Simulation summary

Crystal  Space group  Case  Functional  Result
tetragonal Eu$_{2}$F$_{6}$Sn  I4/mmm  U: 5, valence: 2  r2SCAN+U, with Eu²⁺ and U = 5 eV  position of the highest occupied 4f level (r2SCAN+U) 2.3 eV; r2SCAN+U energy of the lowest unoccupied 4f state 13.1 eV
tetragonal B$_{4}$CeRh$_{4}$  P4$_{2}$/nmc  U: 5, valence: 3  r2SCAN+U, with Ce³⁺ and U = 5 eV  position of the highest occupied 4f level (r2SCAN+U) -2.2 eV; r2SCAN+U energy of the lowest unoccupied 4f state 3.5 eV
tetragonal P$_{2}$Ru$_{2}$Yb  I4/mmm  U: 5, valence: 2  r2SCAN+U, with Yb²⁺ and U = 5 eV  position of the highest occupied 4f level (r2SCAN+U) -1.0 eV
cubic CeNaCs2Cl6  Fm-3m  U: 5, valence: 3  r2SCAN+U, with Ce³⁺ and U = 5 eV  position of the highest occupied 4f level (r2SCAN+U) -0.1 eV; r2SCAN+U energy of the lowest unoccupied 4f state 5.9 eV